Simulation summary

Crystal  System  Theory  Remark  Result
cyclo[CH(SiH3)CHCHCHCH] adsorbed on Si-terminated Mo5Si3(110)  -  rev-vdW-DF2  some starts fell apart, so it may be short-lived  nearest surface Mo distance from adsorbate Si 2.47 Å; nearest surface Si distance from adsorbate H 1.82 Å; nearest surface Mo distance from adsorbate H 1.82 Å; nearest surface Si distance from adsorbate C 1.96 Å; longest Si-H bond length in the adsorbate 1.90 Å; Si–C bond length in the adsorbate 1.94 Å
SiHI₂ adsorbed on Si-terminated Mo₃Si(110) with 8.9 × 10¹⁴ atoms/cm² of predeposited Si  periodic surface cell of 1.35 square nanometres  rev-vdW-DF2  an adsorbed state may be short-lived  nearest surface Mo distance from adsorbate Si 2.50 Å; shortest Si(adsorbate)–Si(surface) bond length 2.73 Å; nearest surface Mo distance from adsorbate H 1.84 Å; longest I-Si bond length in the adsorbate 2.57 Å; Si–H bond length in the adsorbate 1.70 Å